Calculated properties

MoNbO₄ [#65] / r²SCAN+U+rVV10 / total magnetic moment per atom: 0.0 μB per atom
Br₃Gd₂N [#2] / r2SCAN (remark: the magnetic order is undecided) / total magnetic moment per atom: 0.0 μB per atom
GeMoO₄ [#109] / HSE06 (remark: the magnetic order is undecided) / total magnetic moment per atom: 0.3 μB per atom
Al₂₄InN₃₂Sc₇ [#35] / r²SCANh / total magnetic moment per atom: 0.0 μB per atom
CaCsP [#129] / r2SCAN / total magnetic moment per atom: 0.0 μB per atom
Ruddlesden–Popper LaLiO₄Ti / HSE06 / total magnetic moment per atom: 0.0 μB per atom
Ca₄Ge₃Ni₄ [#63] / r2SCAN / total magnetic moment per atom: 0.0 μB per atom
Cu₂₄NbP₇S₁₆Se₁₆ [#8] / r²SCANh / total magnetic moment per atom: 0.0 μB per atom